Simulation summary

r2SCAN run on InAlP₂ (P-4m2) doped with beryllium to 3.4×10²⁰ cm⁻³ (3.12% of the indium sites), chemically ordered alloy, periodic neutral impurities, r2SCAN lattice of the undoped host (remark: not checked against measurements) finished: change from spin-orbit coupling in the Fermi level's depth in the band (undoped host with as many holes in rigid bands) = 0.024 eV
r2SCAN run on Sb-substituted In₂O₃ (Ia-3, 1.56% of In atoms replaced, dopant density 4.8×10²⁰ cm⁻³), neutral charge state, periodic dopant images, 6 O nearest neighbours, cell held at the pristine r2SCAN lattice (remark: not checked against measurements) finished: change from spin-orbit coupling in the Fermi level's depth in the band (undoped host with as many electrons in rigid bands) = -0.001 eV
r2SCAN run on AlSb (F-43m) with Zn on 1.56% of the Al sites (2.7×10²⁰ cm⁻³), periodic array of neutral dopants, at the undoped r2SCAN+rVV10 lattice (remark: not checked against measurements) finished: change from spin-orbit coupling in the Fermi level's depth in the band (undoped host with as many holes in rigid bands) = 0.101 eV
r2SCAN run on InSb (F-43m) with Si replacing 3.12% of the Sb atoms (4.5×10²⁰ cm⁻³), periodic dopants (q = 0), undoped r2SCAN+rVV10 cell (remark: not checked against measurements) finished: change from spin-orbit coupling in the Fermi level's depth in the band (undoped host with as many holes in rigid bands) = 0.161 eV
r2SCAN run on InSb (F-43m) with Ca replacing 3.12% of the In atoms (4.5×10²⁰ cm⁻³), periodic dopants (q = 0), undoped r2SCAN+rVV10 cell (remark: not checked against measurements) finished: change from spin-orbit coupling in the Fermi level's depth in the band (undoped host with as many holes in rigid bands) = 0.161 eV
r2SCAN run on BP (F-43m) with a substitutional carbon concentration of 2.7×10²¹ cm⁻³ (6.25% of the boron sublattice), periodic dopants in the neutral charge state, lattice vectors of the r2SCAN-relaxed undoped host (remark: not checked against measurements) finished: change from spin-orbit coupling in the Fermi level's depth in the band (undoped host with as many electrons in rigid bands) = 0.000 eV